First-principles data

We ran DFT (r2SCAN) on Nb3Mo5 (Im-3m) and found that its bulk modulus is 239 GPa.
We ran DFT (r2SCAN) on Zn5Se4S (R3m, rhombohedral) and found that its bulk modulus is 67 GPa.